Calculations on Ni3Ge4 (space group C2/m) with PET-OMat-S (machine-learned potential) yield a mean atomic volume of 14.8 Å3/atom. With HSE12, we obtain for CsBeCl3 (space group C2/m) a CBM effective mass of 0.42 m_e. With DFT (LDA), we obtain for the neutral Se vacancy (site 2 of 9) in ordered PtSe1.8Te0.2 (space group #1) (cell size N_atoms = 30) a N(E) within ~0.4 eV of EF of 0.314 states/eV per atom. Calculations on La2Pt5Zn5 (space group #47) with DFT-r2SCAN yield a N(E) within ~0.4 eV of EF of 0.437 states/eV per atom. Calculations on the (110) Ni2AgAl3 surface (space group #123) (8.1 Å thick) with DFT (LDA) yield a work function of 4.65 eV. With r2SCAN+D4, we obtain for the neutral P vacancy (next to 1 Al, 2 Ga and 1 P) in ordered Ga0.5Al0.5P (space group #11) (supercell size: 32 atoms, reference: pure elements) (remark: doubtful: it includes the strain energy of another functional's geometry) a formation enthalpy of 2.99 eV. Calculations on the (001) BeP2 surface (space group #14) (6.9 Å thick) with DFT-HSE06 yield a calculated minimum vertical band gap of 2.107 eV. Calculations on NbGe (space group #198) with OFR2 (remark: doubtful: it includes the strain energy of another functional's geometry) yield a ΔHf of -0.38 eV per atom. With DFT-HSE06, we obtain for the (100) MgNiP surface (space group #129) (5.6 Å thick) (remark: doubtful: it includes the strain energy of another functional's geometry) a specific surface energy of 1.16 J/m2. With DFT-HSE06, we obtain for V substituting for Cu in Cu (space group Fm-3m) (6.25% V) a N(E) within ~0.4 eV of EF of 0.247 states/eV per atom, a spin polarization around the Fermi energy of -3.74 %, a total spin moment per cell of 3.035 μB and a maximum local spin moment of 2.422 μB. Calculations on a neutral Te vacancy in La5InTe4 (space group I4/m) (30-atom cell) with optB88-vdW yield a N(E) within ~0.4 eV of EF of 0.556 states/eV per atom. With PBEsol+DMFT, we obtain for Ru2Al3 (space group Fmmm) a calculated Eg of 0.00 eV.